Computed values

LDA predicts that CaSrAgGa (space group F-43m) has an average DOS within approximately ±0.2 eV of the Fermi level of 0.714 states/eV per atom and an average Fermi velocity of 4.981 10⁵ m/s. PBEsol gives HgInAt<sub>4</sub> (space group #82) an average DOS within approximately ±0.2 eV of the Fermi level of 0.397 states/eV per atom. r2SCAN gives CdCuSi (space group #216) an average DOS within approximately ±0.2 eV of the Fermi level of 0.327 states/eV per atom, an average Fermi velocity of 10.36 10⁵ m/s, an intraband plasma frequency ω<sub>p</sub> (isotropic average) of 7.413 eV and a mean ρ<sub>0</sub> × λ over crystal directions of 9.745 10⁻¹⁶ Ω m². HSE06 gives PdAl<sub>4</sub>Si (space group #166) an average DOS within approximately ±0.2 eV of the Fermi level of 0.223 states/eV per atom.